Simulation summary

Task: estimate the DFT-LDA result for PbFCl-type BaFBr.
Answer: conduction-band effective mass 0.48 mₑ

Experiment gives GaN (F-43m) a static permittivity of 9.3 (zincblende).
Q: What does GGA-PBEsol give for zinc-blende gallium mononitride [#216]?
A: The static εr is 10.5.